Computed values

When Mg2Zn3O5 (I4/mmm) (+3% biaxial strain in the (001) plane, other dimensions held) is calculated with PET-OMAD-S+D3(BJ) (machine-learned potential), the strain energy per atom is 19.75 meV atom⁻¹ and the mean in-plane stress σ<sub>∥</sub> (positive = tensile) is 9.906 GPa.
We ran r2SCAN meta-GGA on HgZn<sub>3</sub>Se<sub>2</sub>Te<sub>2</sub> (P3m1) (uniaxially strained by +1.5% along [11-20]) and found that its strain energy per atom is 1.037 meV atom⁻¹ and its σ (uniaxial, tension positive) is 0.815 GPa.
We ran r2SCAN meta-GGA on InTaO4 (Cmmm) (+4.5% shear strain between [010] and [100]) and found that its strain energy per atom is 2.357 meV atom⁻¹ and its τ is 1.374 GPa.
When stannite Cu<sub>2</sub>HgSiTe<sub>4</sub> (I-42m) (under biaxial strain of +2% in the (110) plane) is calculated with r2SCAN meta-GGA, the strain energy per atom is 6.764 meV atom⁻¹ and the mean in-plane stress σ<sub>∥</sub> (positive = tensile) is 1.898 GPa.
When Cs<sub>2</sub>PdH<sub>4</sub> (P4<sub>2</sub>/mnm) (under uniaxial strain of +3.6% in the [001] direction, other dimensions fixed) is calculated with optB88-vdW, the strain energy per atom is 1.812 meV atom⁻¹ and the σ (uniaxial, tension positive) is 0.670 GPa.
We ran r2SCAN meta-GGA on MgHg<sub>2</sub>Zn<sub>3</sub>Te<sub>6</sub> (P3m1) (uniaxially strained by -1.2% along [0001]) and found that its strain energy per atom is 1.010 meV atom⁻¹ and its σ (uniaxial, tension positive) is -0.852 GPa.
We ran SevenNet-l3i5 (machine-learned potential) on V2Pt3Zn (P4/mmm) (-0.75% uniaxial strain along [001]) and found that its strain energy per atom is 0.344 meV atom⁻¹ and its σ (uniaxial, tension positive) is -1.046 GPa.
When Ba<sub>2</sub>SeH<sub>2</sub> (I4/mmm) (under biaxial strain of +1% in the (100) plane) is calculated with WC, the strain energy per atom is 1.087 meV atom⁻¹ and the mean in-plane stress σ<sub>∥</sub> (positive = tensile) is 0.834 GPa.
We ran PET-OMat-S (machine-learned potential) on wurtzite GaN (P6<sub>3</sub>mc) (under biaxial strain of -2% in the (10-10) plane) and found that its strain energy per atom is 11.25 meV atom⁻¹ and its mean in-plane stress σ<sub>∥</sub> (positive = tensile) is -7.734 GPa.
When CdZnIn<sub>4</sub>O<sub>8</sub> (R3m) (under biaxial strain of +1.6% in the (0001) plane) is calculated with r2SCAN meta-GGA, the strain energy per atom is 5.394 meV atom⁻¹ and the mean in-plane stress σ<sub>∥</sub> (positive = tensile) is 4.024 GPa.
We ran DFT (PBEsol) on brownmillerite Sr<sub>2</sub>In<sub>2</sub>O<sub>5</sub> (Ima2) (under biaxial strain of +1.2% in the (100) plane) and found that its strain energy per atom is 2.238 meV atom⁻¹ and its mean in-plane stress σ<sub>∥</sub> (positive = tensile) is 1.923 GPa.
We ran r2SCAN meta-GGA on Si<sub>2</sub>S<sub>3</sub>O (C2) (under biaxial strain of +3% in the (010) plane) and found that its strain energy per atom is 10.16 meV atom⁻¹ and its mean in-plane stress σ<sub>∥</sub> (positive = tensile) is 2.523 GPa.